First-principles data

rev-vdW-DF2//r²SCAN+rVV10 predicts that SiI4 on a Si(100)-(2×1) slab whose dimer atoms each carry one Cl (intact molecule, surface coverage 0.85 nm^-2) (remark: not checked against measurements) has an adsorption energy, defined as E(adsorbate/surface) − E(surface) − E(free adsorbate) of -0.38 eV.
r²SCAN+rVV10//rev-vdW-DF2 gives the reaction Al(CH3CH(CH2)CH3)2* + TiCpCl3* → Al(CH3CH(CH2)CH3)2Cl* + TiCpCl2* on Al-terminated Al3Ti(110) (remark: this method puts whole depositions too far uphill; may include the slab's own magnetism) a ΔE_rxn (species adsorbed separately) of -1.02 eV.
optB88-vdW//rev-vdW-DF2 gives Al(CH3)3* on Al-terminated θ-CuAl2(001) with 8.2 Cl* per nm² already present (lateral cell area: 1.46 nm²) (remark: the same calculation in rev-vdW-DF2 missed its lab check on clean surfaces; the surface itself rearranges; it binds differently on the clean surface) a coverage-induced change in adsorption energy from the clean surface (positive if weaker) of 0.18 eV.
RPBE//rev-vdW-DF2 predicts that the dissociation of adsorbed CH3CH(CH3)OH into adsorbed CH3C(CH3)OH and H on Mo(110) has an activation energy (Ea) relative to the adsorbed reactant state of 1.10 eV and an ETS − E(gas-phase reactant) of 0.97 eV.
HSE06 on r²SCAN geometries predicts that a Ga atom (neighbours O at 1.88, 1.88, 1.92, 1.93 and 2.14 Å; nearest metal Ga at 2.85 Å; 4.86 Å from the defect) at an O vacancy (charge +1; the missing O was bonded to 3 Ga; nearest metals Ga at 1.6 Å, Ga at 2.3 Å, Ga at 2.5 Å, Ga at 2.9 Å and Ga at 3.3 Å) in Ga-Zn-O in the amorphous phase (Ga:Zn at. ratio 5:1) (remark: not checked against measurements; a learned potential made the glass; it may ionize in a larger cell; this method's Ga and In couplings were 30 to 70% too small in two measured radicals; the isotropic part lacks core polarization; this form is never the stable one in HSE06) has an A_iso(⁶⁹Ga) of 66.1 MHz, a principal value of A(⁶⁹Ga) with the smallest magnitude of 64.6 MHz, a principal value of A(⁶⁹Ga) with the second-largest magnitude of 64.8 MHz and a largest-magnitude principal value of the ⁶⁹Ga hyperfine tensor of 68.8 MHz.
r²SCAN predicts that an O vacancy near the interface of Al2O3 on Al0.25Ga0.75N(0001) (1.1 Å into the amorphous Al2O3 from interface 2, the N face, (000-1), of Al0.25Ga0.75N against Al2O3, at a site bonded to 3 Al) (remark: one site in one model; a nearby site is lower; a lower state of another sort isn't counted; the defect moves or rebonds away from this site; a lower structure may be missing; the same calculation in HSE06 missed its lab check) has an effective correlation energy U_eff at charge state +1 of -0.24 eV.
r²SCAN-D4//ωB97X-D3(BJ) gives the gas-phase ion-pair formation e⁻ + LaH2(NH2) → LaH(NH2)⁺ + H⁻ + e⁻ (remark: not checked against measurements) a 0 K thermochemical threshold energy of 7.36 eV.
r²SCAN-D4//ωB97X-D3(BJ) predicts that the gas-phase dissociative electron attachment e⁻ + BMe2(PH3) → BMe(PH3)⁻ + CH3 (remark: not checked against measurements) has a 0 K thermochemical threshold energy of 3.41 eV.
transition-state theory on r²SCAN+rVV10 gives the reaction C4H10O3P* + H* → BuPO3H2 at a full inhibitor layer of butylphosphonic acid (bound by BuPO3H2 + OH* → PC4H10O3* + H2O; 3.4 per nm²) on amorphous SiO2 with 4.1 OH per nm² (1.45 nm² cell) (remark: this method missed its lab check on layers' densities and losses; one patch of a glass that a learned potential made; other bonds change too; the loss may only thin the layer; the slab has a lower form) a log10 of the net turnover frequency in s⁻¹ at 150 °C, neglecting competing reactions of -23.8, a log10 of the net turnover frequency in s⁻¹ at 250 °C, neglecting competing reactions of -15.2, a log10 of the net turnover frequency in s⁻¹ at 350 °C, neglecting competing reactions of -9.4 and a log10 of the net turnover frequency in s⁻¹ at 450 °C, neglecting competing reactions of -5.2.
r²SCAN gives a Ga vacancy with added H near the interface of amorphous Al2O3 on amorphous InGaZnO4 (2.2 Å into the amorphous InGaZnO4 from interface 1) (remark: one site in one model; an unsure charge correction; the passivant doesn't stay bonded at the defect; includes a wider rearrangement of the stack; its depth differs with its charge; not checked against measurements) a binding energy Eb referenced to an isolated H atom, positive for a bound state, with the defect charge unchanged at -1 of 4.15 eV, a binding energy Eb referenced to an isolated H atom, positive for a bound state, with the defect charge unchanged at -2 of 4.68 eV and an energy gain on capture of a free H atom (positive if bound), Fermi level at the a-InGaZnO4 conduction band minimum of 3.99 eV.
detailed balance with unit sticking on r²SCAN+rVV10//rev-vdW-DF2 gives Ru(C6H6)(chd) adsorbed on Al-terminated RuAl(100) (chd: 1,3-cyclohexadiene) (remark: the same calculation in rev-vdW-DF2 missed its lab check on binding energies) a log10 of the thermal desorption rate constant k_des in s⁻¹ at 200 °C of 10.7, a log10 of the thermal desorption rate constant k_des in s⁻¹ at 300 °C of 11.8 and a log10 of the thermal desorption rate constant k_des in s⁻¹ at 400 °C of 12.5.
ωB97M-V without VV10//ωB97X-D3(BJ) gives gaseous GeMe2I (name: iododimethylgermanium) a total dipole moment of 2.61 D.
B2GP-PLYP-D3(BJ)//ωB97X-D3(BJ) gives vapor-phase FeH(CO) splitting into neutral FeH and CO fragments (remark: not checked against measurements; spin-contaminated) a bond dissociation energy at 0 K of 1.94 eV.
ωB97M-V/SMD//B3LYP-D4 predicts that the intermediate state in V-O bond cleavage by HF(aq) in V2O5 modeled as the cluster VO(OH)2-OVO(OH)2 (3 further explicit waters, etchant at 1 mol/L, a path on which the metal first binds the new group; at this point: with the bond whole and a new group other than water on the metal) has a V(central)–O(leaving) Wiberg index of 0.72, an intrinsic atomic orbital (IAO) charge on the V center of 1.49 e, a leaving-oxygen IAO charge of -0.76 e and a WBI of the newly formed V–F bond of 0.66.
RPBE//r²SCAN+rVV10 gives the reaction pyridine → C5H4N* + H* (by C-H scission) on O-terminated TiN(111) with 1 ML O on the sites of the next N layer and H on 1/3 of the O atoms (slab cell with a surface area of 0.93 nm²) (remark: not checked against measurements) a reaction energy with the products still adsorbed, referenced to the separated reactants of 1.90 eV.
DFT-LDA gives wurtzite GaN with 16.7% Zn and 8.33% Ta on the cation sublattice (stress-free, Ga36Zn8Ta4N48 SQS supercell, one configuration) (remark: not checked against measurements) an open-circuit longitudinal sound velocity along the c axis of 7.26 km s⁻¹.
LAK with a full core hole on r²SCAN geometries gives an O atom (neighbours Ga at 1.91 Å (which has 4 O), Zn at 1.97 Å (4 O), Zn at 2.05 Å (5 O), In at 2.63 Å (6 O); 1.75 Å from the defect) at an O vacancy (charge +2; the missing O was bonded to 1 In, 1 Ga and 1 Zn; nearest metals Ga at 1.7 Å, Zn at 2.4 Å, In at 2.9 Å, Zn at 3.1 Å and In at 3.6 Å) in a-InGaZnO4 (cooling rate 270 K/ps) (broadening of 1 eV, energy axis shifted so the ZnO peak matches experiment) (remark: not checked against measurements; a learned potential made the glass; the structure isn't a minimum in HSE06) an O K-edge absorption cross section at the 1st of 3 peaks of 0.93 Mb, a maximum cross-section σ_max of O K-edge absorption peak 2 of 3 of 0.92 Mb and a σ_abs at the 3rd of 3 O K-edge peaks of 0.51 Mb.
r²SCAN predicts that cleavage along the (111) plane of ZnS (zinc sulfide) (F-43m, No. 216) (stepped cut, 7.63 Å × 7.63 Å cell with a cell angle of 60°) (remark: not checked against measurements; may depend on the slab's thickness) has an ideal work of separation to form two relaxed surfaces in the most favorable configuration found with r2SCAN of 1.547 J/m2.
RPBE at r²SCAN's lattice gives a substitutional B impurity at the Si site adjacent to a substitutional Hf impurity at the Si site in beta-silicon nitride (P6_3/m, No. 176) (charge state 0, C1 symmetry, close to Cs) an average B–N bond length over 3 bonds to the defect B of 1.565 Å.
CCSD(T)//ωB97X-D3(BJ) gives the gas-phase dissociative electron attachment e⁻ + MgFCl → MgCl + F⁻ (remark: not checked against measurements) a 0 K thermochemical threshold energy of 2.70 eV.
HSE06 (partly with r²SCAN force constants) + T-matrix and Boltzmann transport gives a substitutional H impurity at the As site in InAs (indium arsenide) (1×10²⁰ cm⁻³ defects in the +2 charge state, H displaced on relaxation into an interstitial–vacancy-like pair, without phonon–carrier scattering) (remark: the same calculation in r2SCAN missed its lab check on dopants that give free carriers; the defect's scattering is probably a little low) a kL (T = 300 K, boundary scattering length 20 nm) of 2.30 W/(m K), a kL (T = 300 K, boundary scattering length 100 nm) of 3.74 W/(m K) and a kL (T = 300 K, boundary scattering length 1000 nm) of 5.81 W/(m K).
r²SCAN+rVV10 gives MoO2Cl2 adsorbed on a full inhibitor layer of ethanol (bound by EtOH → C2H5O* + ½ H2; 4.7 per nm²), less one molecule per cell, on clean (111) surface of copper (slab cell with a surface area of 1.48 nm²) (remark: not checked against measurements; a better pose may have been missed; the inhibitors move aside, over an unknown barrier) a non-dissociative adsorption energy (negative if bound) of -1.88 eV.
r²SCAN gives interstitial O in amorphous In-Ga-Zn oxide (In:Ga:Zn = 1:4:1) (charge 0, as a peroxide ion, with O bonded to Ga at 1.92 Å, Ga at 1.95 Å, and O bonded to Ga at 2.03 Å, Zn at 2.06 Å) (remark: a learned potential made the glass) an internuclear separation of the bonded O–O pair of 1.474 Å, a highest defect-mode frequency in the harmonic, fixed-host approximation of 884 cm^-1 and a ⟨q_Bader⟩ of those O atoms of -0.71 e.
optB88-vdW//rev-vdW-DF2 gives the (102) surface plane of Ni2Si (dinickel silicide) (Pnma, No. 62) (outer planes as cut: Ni/Ni/Si/Si at depths of 0.0/0.5/0.7/0.8 Å, axes: 5.0 × 3.7 × 7.0 Å) (remark: not checked against measurements) a surface energy per unit area (at mid-range chemical potentials) of 1.91 J/m2.
r²SCAN+rVV10 predicts that the reaction [C6H6N]* + Ru(EtCp)2 → EtCp* + [C6H6N]Ru(EtCp)* (Ru(EtCp)2 = bis(ethylcyclopentadienyl)ruthenium) at a full inhibitor layer of aniline (bound by aniline + OH* → C6H6N* + H2O; 2.3 per nm²) on hydroxylated monoclinic ZrO2(-111) with 4.5 bridging OH nm⁻² (slab cell with a surface area of 1.33 nm²) (remark: not checked against measurements; from a constrained structure, not a true saddle) has an energy of the transition state with respect to the separated reactants of 1.06 eV and a surface reaction barrier starting from the adsorbed state of 2.07 eV.
RPBE//rev-vdW-DF2 predicts that the surface reaction CoH* + H* → Co* + H2* on the Si-terminated CoSi2(111) surface (remark: probably too high; only an estimate, as no saddle converged) has an energy barrier measured from the isolated adsorbed reactants of 0.35 eV.
transition-state theory on optB88-vdW//r²SCAN+rVV10 gives the reaction HfI4 → HfI3* + I* at a full inhibitor layer of butylphosphonic acid (bound by BuPO3H2 → PC4H10O3* + ½ H2; 5.7 per nm²) on clean (0001) surface of ruthenium (lateral cell area 1.57 nm², under 10 Pa of gas) (remark: not checked against measurements; from a constrained structure, not a true saddle; the final products' energy is unknown; the inhibitors move aside, over an unknown barrier; the reference layer relaxed to a lower form; with estimated vibrations) a log10 of the net turnover frequency in s⁻¹ at 150 °C, neglecting competing reactions of -75.9, a log10 of the net turnover frequency in s⁻¹ at 250 °C, neglecting competing reactions of -61.7 and a log10 of the net turnover frequency in s⁻¹ at 350 °C, neglecting competing reactions of -52.1.
r²SCAN gives Ti on Hf's site next to interstitial H in monoclinic HfO2 (P21/c) (in its lowest form at each charge) (remark: the pair may not be bound; the supercell may bias an open shell's anisotropy; not checked against measurements) a biaxial strain coefficient of the formation energy ((001) plane, tensile strain positive) in charge state -2, Fermi energy at the valence-band maximum of -76 meV/% and a first derivative of the defect formation energy with respect to tensile strain, [100] uniaxial stress, q = -2, Fermi level pinned at the top of the valence band of -115 meV/%.
GGA-PBEsol gives RuAl(110)/TiN(111) CSL heterointerface (Ti-terminated TiN) with interstitial H (areal solute density 1/1.64 nm⁻², commensurate 13:21 surface cells, θ = 11.3°, ε(TiN) = 1.7%, -1.2%) (remark: not checked against measurements; an idealized interface, with no sites tried inside the TiN) a segregation energy of the most favorable segregation site, with respect to an interstitial site in bulk RuAl (negative for binding) of -0.64 eV.
DFT-LDA gives the midpoint geometry between the AbA-BcB and AbA-CaC stacking orders of R-type bilayer MoSe2 (under -1% biaxial strain, stacking listed bottom to top, anions in uppercase) (remark: not checked against measurements) an energy relative to AbA BcB stacking of 19.25 meV per unit cell and a van der Waals gap (distance between facing atomic planes) of 3.210 Å.
DFT-LDA predicts that (Al, V)-codoped t-HfO2 (P42/nmc) with dopants on 3.12% and 3.12% of cation sites, respectively (stress-free, Hf30AlVO64 SQS supercell, one configuration) (remark: the same calculation in r2SCAN+rVV10 missed its lab check; the tetragonal cell is distorted, and is tetragonal only on average) has a mean static dielectric constant at fixed strain of 38.9, an ε_min^S (static, smallest principal value) of 20.7, an intermediate principal value of the clamped static dielectric tensor of 45.9 and a highest principal static relative permittivity at constant strain of 50.1.
r²SCAN gives tetragonal P42/nmc Hf0.5Zr0.5O2 with Y substituting 6.25% of the cation sites and F substituting 3.12% of the anion sites (stress-free, Hf15Zr15Y2O62F2 SQS supercell, one configuration) (remark: not checked against measurements; the tetragonal cell has distorted in this method) a shortest lattice parameter of the pseudocubic cell of 5.108 Å, a median of the three pseudocubic lattice parameters of 5.115 Å and a max(apc, bpc, cpc) of 5.224 Å.